Calculated properties

r2SCAN run on Bi2Si2O7 in P2_1/c finished: net magnetic moment μ = 0.0 Bohr magnetons per atom
Meep, on r²SCAN with the gap of HSE06 run on Sn2OIF in P2_1/c finished: wire grid polarizer contrast ratio at 248 nm = 42.0 dB, transmittance of the wire-grid polariser at a wavelength of 248 nm = 43 %
r²SCANh run on Bi2ZnO4 in P4_2/mbc finished: volume per atom = 16 Å^3/atom
a learned potential, quasi-harmonic to first order, on a structure that the potential relaxed and DFT didn't run on LiTi2N3 in Immm finished: MLIP-predicted CLTE at T = 300 K, averaged over the three axes = 12.3 ppm/°C, average linear CTE (300–1000 K, MLIP) = 14.2 ppm/°C, average Grüneisen parameter at 300 K from a machine-learning potential = 2.46, MLIP-predicted isochoric thermal pressure coefficient at 300 K = 7.88 MPa/K, α_a(300 K) from a machine-learned interatomic potential = 11.8 ppm/°C, linear thermal expansion coefficient along the b axis at 300 K from a machine-learned potential = 11.2 ppm/°C
r2SCAN run on SiB4O8 in Pba2, temperature: 300 finished: c-axis lattice thermal conductivity at 300 K from the Boltzmann transport equation with r2SCAN = 46.85 W/m-K
r²SCAN+rVV10 run on KAuH3 in P4/mbm, (112) surface finished: surface energy = 0.3 J m-2
r2SCAN run on Al2Zr3O6(BO3)2 in R-3 finished: formation energy from the elements = -3.2 eV atom⁻¹
PBEsol run on GaHf2NbO8 (1 1 2) in I-42m finished: surface energy = 1.1 J m-2
r2SCAN run on GaSn7 in P-43m finished: electron-phonon resistivity at 300 K = 28 uOhm cm
HSE06 run on CsLiMg3Bi2Se in Aem2 finished: theoretical energy gap = 1.6 eV
r2SCAN run on AlSi2 (0 0 1) in I4_1/amd finished: surface energy = 1.0 J m-2
HSE06 with spin-orbit coupling where it matters, averaged at 300 K, over all directions run on orthorhombic thallium fluoride in Pbcm finished: average hole effective mass (HSE06) = 1.98 m₀
HSE06 run on Sr2ThSi2O8 in R-3m finished: theoretical energy gap = 6.4 eV
r2SCAN run on WAl in P4/nmm finished: rms Fermi velocity = 5.59 10⁵ m/s, a-axis plasma frequency = 5.18 eV, b-axis plasma frequency = 5.18 eV, ω_p,c = 2.99 eV
r2SCAN run on K2Sn2O3 (2 0 1) in I2_13 finished: surface energy = 0.6 J m-2
r²SCAN+rVV10 run on In3As2P in P3m1 finished: bulk elastic modulus = 63 GPa
optB86b-vdW run on Pb(CN)I in P3m1 finished: formation energy from the elements = 0.2 eV atom⁻¹
Boltzmann equation in PET-MAD, on a structure that the potential relaxed and DFT didn't run on KNaAgAl3Te6 in C2/c, temperature: 300 finished: average phonon linewidth-to-frequency ratio at 300 K from the Boltzmann transport equation with a machine-learned interatomic potential = 10.46 %
r2SCAN run on BaLaScZrO6 in C2/m finished: theoretical density = 6.02 g/cm3, decomposition energy (negative if stable) = 35 meV/atom, crystal binding energy relative to isolated atoms = 6.95 eV atom⁻¹
HSE06 run on andalusite (Al2SiO5), temperature: 600 finished: BTE-predicted c-direction phonon thermal conductivity κ_ph at 600 K in HSE06 = 6.64 W/m-K
PBEsol with the coupling to phonons run on Nb2Ge in I4/mcm finished: Sommerfeld constant γ = 8.21 mJ/(mol K²)
r2SCAN run on K12WO6 in Im-3m finished: site magnetic moment (max.) = 0.01 μB, magnetization = 0.02 T, magnitude of the spin polarization at the Fermi level = 27 %
r²SCAN+rVV10 run on Hf(TeO3)2 in R-3 finished: bulk elastic modulus = 17 GPa
r2SCAN run on CaLa2Y in R-3m finished: site magnetic moment (max.) = 0.16 μB, magnetization = 0.00 T, magnitude of the spin polarization at the Fermi level = 0.00 %, energy of the lowest non-ferromagnetic order relative to the ferromagnetic state = -17 meV per magnetic atom